Simulation summary

Compound; Space group; System; Theory; Remark; Result
orthorhombic Ag3 In1 Mg2; Cmmm; (010) facet, slab thickness = 20.8 Å; HSE06; doubtful: it includes the strain energy of another functional's geometry; specific surface energy 0.71 J m-2
triclinic mercury(II) tellurite; P-1; Cd-on-Hg substitution (5-fold site), site fraction 1/8; SOGGA; doubtful: it includes the strain energy of another functional's geometry; energy of substitution -1.68 eV
tetragonal Al2 Co1 Ta1; P4/mmm; -; PBEsol; -; cell volume per atom 13.7 Å3/atom
hexagonal Ru1 Sc1 Si1; P-62m; (10-10) facet, slab thickness = 17.8 Å; HSE06; doubtful: it includes the strain energy of another functional's geometry; specific surface energy 2.42 J m-2
hexagonal Al3 Ge2 Mg3 Pd1; P-62m; -; PBEsol; -; cell volume per atom 17.5 Å3/atom
monoclinic As4 Fe1; C2/m; Se-on-As substitution (next to 3 As and 1 Fe), site fraction 1/24; rev-vdW-DF2; doubtful: it includes the strain energy of another functional's geometry; energy of substitution 0.40 eV
tetragonal Cd6 Mg1 Se8 Zn1; P-42m; S-on-Se substitution (next to 3 Cd and 1 Mg), site fraction 1/16; LDA; doubtful: it includes the strain energy of another functional's geometry; energy of substitution -0.32 eV
hexagonal Co1 Ga3 Ge2 La3; P-62m; -; MACE-MPA-0 (machine-learned potential); -; "modulus of rigidity (Hill average) 30.40 GPa; aggregate Young's modulus Y (VRH) 78.54 GPa; elastic stiffness constant C11 77.63 GPa; elastic stiffness constant C12 48.86 GPa; elastic stiffness constant C13 47.45 GPa; elastic stiffness constant C33 140.4 GPa"
Sb2Se2Te; R-3m; Lu substituting for Sb, 1 in 14; HSEsol; -; "calculated maximum gap around the Fermi energy 1.003 eV; calculated E_gap (HOMO-LUMO) 1.003 eV"
rhombohedral Al1 Cu2 Sc4 Zn1; R-3m; (11-20) facet, slab thickness = 11.6 Å; rev-vdW-DF2; -; electronic density of states near the Fermi level (within about 0.2 eV) 0.960 states/eV per atom
tetragonal H2 Sr2 Te1; I4/mmm; (100) facet, slab thickness = 12.3 Å; N12-SX; -; electron affinity 1.63 eV
Cu2InAlS4; I-42m; -; vdW-DF3-opt1; -; electron band mass 0.13 m_e
tetragonal Nb1 Sn2; I4/mmm; -; vdW-DF2; -; "electronic density of states near the Fermi level (within about 0.2 eV) 0.403 states/eV per atom; average vF 5.637 10⁵ m/s"
rhombohedral Pd2 Sc2 Sn1; R-3m; -; HSE06; -; electronic density of states near the Fermi level (within about 0.4 eV) 0.196 states/eV per atom
rhombohedral Ba2 O6 Ru1 Sr1; R-3; F-on-O substitution, site fraction 1/18; HSE03; not the ground state; "electronic density of states near the Fermi level (within about 0.4 eV) 0.048 states/eV per atom; spin polarization near the Fermi level 98.62 %; M_tot per cell 7 μ_B; maximum spin magnetic moment on a single atom 1.695 μ_B"
InGa4BP6; P1; Pb substituting for Ga (site 1 of 4), 1 in 8; HSE06; doubtful: it includes the strain energy of another functional's geometry; energy of substitution 2.40 eV
monoclinic In1 La3 O3; C2/m; neutral O self-interstitial, calculated in a cell of 28 atoms; optPBE-vdW; doubtful: the cell may not be fully relaxed; electronic density of states near the Fermi level (within about 0.4 eV) 0.381 states/eV per atom
trigonal Cd1 Cl6 Cs1 V1; P312; neutral H interstitial defect, calculated in a cell of 27 atoms; B3PW91; -; "calculated E_gap (HOMO-LUMO) 0.727 eV; M_tot per cell 7 μ_B; maximum spin magnetic moment on a single atom 2.620 μ_B"
monoclinic Br2 Cl4 Lu1 Sc1; C2; -; rev-vdW-DF2; -; "modulus of rigidity (Hill average) 8.02 GPa; aggregate Young's modulus Y (VRH) 20.64 GPa; frequency of the highest optical mode at Γ in the computed cell 301.5 cm^-1; enthalpy of mixing ΔH_mix from the C2/m end members ScCl2Br and LuCl2Br 1.502 meV/atom; Poisson's ratio (Voigt–Reuss–Hill average) 0.287"
orthorhombic C1 N1 Y4; Imma; (110) facet, slab thickness = 10.0 Å; r2SCAN; -; calculated electronic band gap 0.00 eV
hexagonal B6 Nb2 Y1; P6/mmm; (10-10) facet, slab thickness = 9.4 Å; r2SCAN+SOC; -; vacuum work function 5.02 eV
tetragonal Ga3 Nb4 V1; I4/mcm; (101) facet, slab thickness = 11.1 Å; BEEF-vdW; -; electronic density of states near the Fermi level (within about 0.2 eV) 0.909 states/eV per atom
triclinic S5 Sn6 Te4; P1; -; PET-OMAD-S (machine-learned potential); doubtful: it includes the strain energy of another functional's geometry; enthalpy of formation -0.31 eV/atom
trigonal Hg3 S3 Se5 Zn5; P3m1; Ga-on-Hg substitution (next to 4 S), site fraction 1/9; r2SCAN; -; "calculated maximum gap around the Fermi energy 0.225 eV; calculated E_gap (HOMO-LUMO) 0.000 eV"